Simulation summary

crystal  symmetry  system  theory  remark  result
tetragonal indium monotelluride  -  point defect Ca(In) (10-fold site), 1 in 16  PET-MAD-S 1.6 (machine-learned potential)  doubtful: the cell's symmetry or starting geometry may have kept it from a lower structure  substitutional energy -2.59 eV
Hf2TaSe6  -  neutral Ta-on-Hf antisite in a sheet, 36-atom cell  vdW-DF2  -  near-Fermi-level density of states (DOS, window half-width ≈ 0.4 eV) 0.365 states/eV per atom
Y2SiSe(110) surface  #141  8.1 Å film  DFT-r2SCAN  -  computed VBM–CBM gap 0.00 eV
Sc6O5(010) surface  #12  14.1 Å film  DFT-PBEsol  -  near-Fermi-level density of states (DOS, window half-width ≈ 0.2 eV) 0.571 states/eV per atom
CaMg5P4  #164  -  DFT-r2SCAN  -  lattice parameter along the a axis 4.187 Å; lattice parameter c 13.49 Å
tribarium silicate  #140  point defect Au(Si), 1 in 4  DFT-PBEsol  -  cell spin magnetic moment 1 μB; largest on-site spin moment 0.213 μB
SrZn2F6  #162  -  DFT-r2SCAN  -  conduction-band effective mass 0.53 m0
ScZrPSe  R3m  (11-20) surface, 7.3 Å film  DFT-HSE06  -  computed VBM–CBM gap 0.00 eV
Fe4Ni3  R3m  -  EAM (force field)  -  lowest optical-branch frequency at the BZ center (negative for an imaginary mode) 59.27 cm^-1
In4Ga2TeSe5  #156  point defect Zn(Ga) (next to 1 In and 3 Se), 1 in 6  HSE06+D3(BJ)  -  computed widest gap in the density of states around E_F 0.778 eV; computed ε(lowest unoccupied) − ε(highest occupied) 0.000 eV; cell spin magnetic moment 1 μB; largest on-site spin moment 0.139 μB
Mg2Ir2Ga  P4/mbm  neutral Mg vacancy, 40-atom cell  DFT-r2SCAN  -  average outward movement of the atoms coordinating the defect site -0.018 Å; largest displacement of a host atom 0.182 Å
Ir3Co(100) surface  #44  5.4 Å film  DFT-PBEsol  -  E_surf 3.38 J m-2